Task: estimate the r²SCAN result for Ti4Ir3 (space group P-1).
Answer: electronic density of states near the Fermi level (within about 0.4 eV) 0.751 states/eV per atom

Q: What does HSE give for a (10-10)-oriented surface of MgYAl (space group P-62m, hexagonal) (19.0 Å slab)?
A: The workfunction is 3.3 eV.

Q: What does PET-OMat-S (machine-learned potential) give for neutral interstitial Cd in Cd7ZnS5Se3 (space group P3m1, trigonal) (48-atom simulation cell, with respect to the elemental phases)?
A: The formation energy E_f is 1.7 eV.

Q: What does r2SCAN+SOC give for a neutral Sb-on-Hf antisite in La3HfSb5 (space group P63/mcm, hexagonal) (36-atom simulation cell, with respect to the elemental phases) (remark: doubtful: it includes the strain energy of another functional's geometry)?
A: The formation energy E_f is 3.1 eV.

Task: estimate the r²SCAN result for a (100) film of Mg4Pt2Ga3 (about 14 Å thick (on the ordered crystal's own axes)).
Answer: workfunction 3.1 eV

In the lab, BaTiO3 (phase not stated) shows an electron affinity of 3.82 eV (conduction band minimum relative to vacuum).
Task: estimate the GGA-PBEsol result for a (001)-oriented surface of barium metatitanate (space group C2/m, monoclinic) (6.0 Å slab).
Answer: electron affinity χ 2.1 eV

Task: estimate the LDA result for a Ge-on-Sb substitution in Y3Sb2S (space group P-3m1, trigonal) (1/8 substitution).
Answer: electronic density of states near the Fermi level (within about 0.4 eV) 0.273 states/eV per atom

Task: estimate the vdW-DF3-opt1 result for Al4PAs3 (space group P3m1, trigonal).
Answer: theoretical maximum gap around the Fermi energy 1.609 eV and theoretical gap between the highest occupied and lowest unoccupied levels 1.609 eV

Q: What does r²SCAN give for a (110)-oriented surface of CaLa4Y (space group P4/mmm, tetragonal) (10.4 Å slab)?
A: The γ_surf is 0.8 J/m2.

Task: estimate the vdW-DF-cx result for Sr4Zn3SF13 (space group P-62m, hexagonal) (pair in the middle configuration).
Answer: net spin magnetisation per cell 2 μB and maximum site-projected spin moment 0.754 μB

Task: estimate the r²SCAN result for Cs3PtO4 (space group I4/mmm, tetragonal).
Answer: electronic density of states near the Fermi level (within about 0.4 eV) 0.938 states/eV per atom

Q: What does HSE12s give for a (11-20) film of BaLa3 (about 11 Å thick)?
A: The theoretical band gap is 0.0 eV.

Task: estimate the GGA-PBEsol result for neutral interstitial Cs in CsScHgF6 (space group P312, trigonal) (calculated in a cell of 27 atoms).
Answer: net spin magnetisation per cell 1 μB and maximum site-projected spin moment 0.191 μB

When SrSnO3 (Pnma) is measured, the optical gap is 3.88 eV (298 K, direct allowed, undoped sample, UV-visible absorption).
Q: What does BLYP give for K substituting for Sr in orthorhombic SrSnO3 (space group Pnma) (1 in 8)?
A: The theoretical maximum gap around the Fermi energy is 1.743 eV and the theoretical gap between the highest occupied and lowest unoccupied levels is 0.000 eV.

Task: estimate the r2SCAN+D3(BJ)-ATM result for the (100) surface of CaCuSn (space group P4/nmm) (4.4 Å film).
Answer: workfunction 3.5 eV

Task: estimate the HSE12 result for FrRb3Se2 (space group P-4m2, tetragonal).
Answer: theoretical maximum gap around the Fermi energy 2.630 eV and theoretical gap between the highest occupied and lowest unoccupied levels 2.630 eV

Task: estimate the LDA result for a Cu-on-Pt substitution in V7Pt (space group Im-3m, cubic) (1/4 substitution) (remark: doubtful: it includes the strain energy of another functional's geometry).
Answer: energy of substitution 2.3 eV

Q: What does PET-OMat-S (machine-learned potential) give for a neutral Co vacancy (next to 4 Co, 2 Nb, 4 Ru and 2 Ta) in Ta2NbRu4Co5 (space group Pm) (24-atom cell, from the pure elements)?
A: The formation energy E_f is 1.8 eV.

Q: What does HISS give for Ta2MoAlN2 (space group P21/m)?
A: The electronic density of states near the Fermi level (within about 0.4 eV) is 0.290 states/eV per atom.

Q: What does HSE give for a neutral vacant O site (site 1 of 3) in Cs3ReO5 (space group Cmcm, orthorhombic) (calculated in a cell of 36 atoms)?
A: The theoretical maximum gap around the Fermi energy is 2.299 eV and the theoretical gap between the highest occupied and lowest unoccupied levels is 2.299 eV.

Task: estimate the LDA result for U2Co2Al (space group P4/mbm, tetragonal).
Answer: electronic density of states near the Fermi level (within about 0.4 eV) 2.127 states/eV per atom

Task: estimate the LDA result for a (001)-oriented surface of calcium fluorotitanate (space group Fm-3m, cubic) (8.2 Å slab).
Answer: electron affinity χ 4.7 eV

Q: What does WC give for K2HfH6 (space group P-62m, hexagonal) (remark: doubtful: it includes the strain energy of another functional's geometry)?
A: The heat of formation is -0.4 eV/atom.

As measured, undoped ZrS3 (ZrSe3 type, P21/m) has an optical gap of 2.2 eV (optical absorption).
Task: estimate the rev-vdW-DF2 result for an Ag-on-Zr substitution in zirconium trisulphide (space group P21/m, monoclinic) (12.5% Ag substitution) (remark: doubtful).
Answer: theoretical maximum gap around the Fermi energy 0.374 eV

Task: estimate the r2SCAN+rVV10 result for a (010)-oriented surface of Ag2MnCr2S6 (space group C2/m, monoclinic) (5.1 Å slab) (remark: doubtful: the run may have ended in a false, metastable or unconverged electronic or spin state).
Answer: VBM depth below vacuum 5.4 eV

Q: What does SevenNet-0 (machine-learned potential) give for a Ta-on-W substitution (next to 8 W) in W3Mo (space group Fm-3m, cubic) (1/24 substitution)?
A: The energy of substitution is -0.6 eV.

Q: What does r²SCAN give for a (10-10)-oriented surface of Ta2Fe3Ga (space group P63/mmc, hexagonal) (8.3 Å slab)?
A: The γ_surf is 3.0 J/m2.

Task: estimate the r2SCAN+SOC result for a Si-on-N substitution (next to 1 Al, 4 Sc and 1 Y) in YSc2AlN4 (space group Cmmm, orthorhombic) (1/16 substitution).
Answer: energy of substitution 7.1 eV

Q: What does HSE give for F substituting for O (site 3 of 4) in SnGe3O8 (space group Pmmm) (1 in 32)?
A: The theoretical maximum gap around the Fermi energy is 2.682 eV and the theoretical gap between the highest occupied and lowest unoccupied levels is 0.000 eV.

Task: estimate the r²SCAN result for a neutral Ga vacancy (site 3 of 3) in La2Au3ZnGa4 (space group P-4m2) (30-atom cell, from the pure elements).
Answer: formation energy E_f 1.8 eV

Q: What does WC give for Nb2TiSiC4 (space group P3m1, trigonal)?
A: The electronic density of states near the Fermi level (within about 0.4 eV) is 0.461 states/eV per atom.

Q: What does r²SCAN give for a (001)-oriented surface of Cs2MnSnTe4 (space group Fddd, orthorhombic) (12.7 Å slab) (remark: doubtful: it includes the strain energy of another functional's geometry)?
A: The γ_surf is 0.1 J/m2.